1. K2SrNpSe4 in P2/m: r²SCAN+rVV10 net magnetization 0.0 μB per atom
2. orthorhombic PbBi2TeO8 in Cmmm, no. 65: r2SCAN meta-GGA average QTAIM atomic volume of Pb 15.8 Å3, average QTAIM atomic volume of Bi 17.3 Å3, average QTAIM atomic volume of Te 9.0 Å3, average QTAIM atomic volume of O 14.8 Å3